Calculations on GaZn2La8 (C2/m, monoclinic) with r²SCAN yield an imaginary dielectric function ε2 (interband only) at 0.5 eV of 86, an imaginary dielectric function ε2 (interband only) at 0.75 eV of 68, an imaginary dielectric function ε2 (interband only) at 1 eV of 55, an imaginary dielectric function ε2 (interband only) at 1.25 eV of 45, an imaginary dielectric function ε2 (interband only) at 1.5 eV of 36 and an imaginary dielectric function ε2 (interband only) at 2 eV of 24. With r²SCAN, we obtain for Sc2Pd4InSn (R-3m) an imaginary dielectric function ε2 (interband only) at 3 eV of 11 and an imaginary dielectric function ε2 (interband only) at 5 eV of 12. With r2SCAN+rVV10, we obtain for FeN2Se2 (C2/m) an imaginary dielectric function ε2 (interband only) at 3 eV of 6.5 and an imaginary dielectric function ε2 (interband only) at 5 eV of 3.0. Calculations on Ni2Te (P-3m1, trigonal) with r2SCAN+rVV10 yield an imaginary dielectric function ε2 (interband only) at 0.5 eV of 32, an imaginary dielectric function ε2 (interband only) at 0.75 eV of 33, an imaginary dielectric function ε2 (interband only) at 1 eV of 30, an imaginary dielectric function ε2 (interband only) at 1.25 eV of 27, an imaginary dielectric function ε2 (interband only) at 1.5 eV of 20 and an imaginary dielectric function ε2 (interband only) at 2 eV of 15.